Simulation summary

According to r2SCAN+rVV10, a surface As atom (bonded to 3 Ga, and to Mo of the adsorbate; 0.2 Å below the adsorbate-free surface's top heavy atom) beside intact adsorbed MoF6 on bare (110) face of GaAs (coverage = 0.74/nm2) has a min. As-Ga bond distance of 2.45 Å, a longest As–Ga bond length of 2.47 Å and a length of the As-Mo bond to the adsorbed species of 2.86 Å.